Computed values

According to r²SCAN+rVV10, BiTeS in C2/m has an interband absorption onset energy of 0.57 eV, a solar-weighted absorptance of an optically thick sample of 56 %, a T_vis of a 10 nm film of 33 %, a width of the photon-energy range with hyperbolic dispersion of 0.00 eV and an average interband ε₂ between 800 and 2500 nm of 13.

At the r²SCAN level, Ca₂Pd₇ZnP₃ in I4̄m2, tetragonal (remark: metallic, and in good metals electrons carry most of the heat) shows a Pugh's ductility index (B/G) of 3.01, a speed of longitudinal sound waves of 4.98 km/s, a transverse sound velocity of 2.39 km/s, a vm of 2.69 km/s, a Debye temp. of 313 K and a minimum lattice contribution to the thermal conductivity of 0.83 W/m·K.

At the r²SCAN level, Fr₂EuAgF₆ in Fm3̄m, cubic shows an electric field gradient Vzz at Fr of -0.01 ×10²¹ V/m², a ηQ(Fr) of 0.30, an electric field gradient Vzz at Ag of -0.63 ×10²¹ V/m², a ηQ(Ag) of 0.10, an electric field gradient Vzz at F of 3.30 ×10²¹ V/m² and a ηQ(F) of 0.06.

At the r²SCAN+rVV10 level, C₆H₆O₆U in Pnnm, orthorhombic shows a mh* along c of 1.6 m₀, a m*h,a of 39 m₀ and a mh* along b of 40 m₀.

According to r²SCAN+rVV10, C15H13ClN4O in P-1 has a hole mass 2° off [11̄1] of 2.4 m₀ and a hole effective mass at 16° from the b axis of 36 m₀.

According to r²SCAN, TiRhPtCu in F4̄3m, cubic has a plasma frequency ωp of 3.54 eV, a Fermi velocity vF (rms) of 4.71 ×10⁵ m/s and a λ × ρ0 of 20.2 ×10⁻¹⁶ Ω m².

At the r²SCAN level, VRh₄Zn₂In in P4/mmm, tetragonal shows an atomic volume of 14.1 A^3/atom.

At the r²SCAN level, Ti₆Rh₅Au in Immm, orthorhombic shows a mean Bader atomic volume of titanium of 9.9 Å3, a mean Bader atomic volume of rhodium of 19.8 Å3 and a mean Bader atomic volume of gold of 21.7 Å3.

At the HSE06 level, BaMnV₂O₈ in P3̄, trigonal shows a theoretical minimum direct energy gap of 3.77 eV.

At the r²SCAN level, LaPdCuGa₂ in I4̄m2, tetragonal shows a La 5d PDOS per atom integrated over occupied states of 2.0, a centroid of the occupied La 5d PDOS (EF = 0) of -2.31 eV, a La 4f PDOS per atom integrated over occupied states of 0.1, a centroid of the occupied La 4f PDOS (EF = 0) of -1.86 eV, a Pd 4d PDOS per atom integrated over occupied states of 9.3 and a centroid of the occupied Pd 4d PDOS (EF = 0) of -3.35 eV.

According to r²SCAN, Cu₃Ag₇ in Cm, monoclinic has a mean Bader effective charge QB of Cu of 0.07 e and a mean Bader effective charge QB of Ag of -0.03 e.

According to HSE06, ordered Ba₀.₅Ca₀.₅S in P6₃/mmc, hexagonal has a theoretical band gap of 2.98 eV.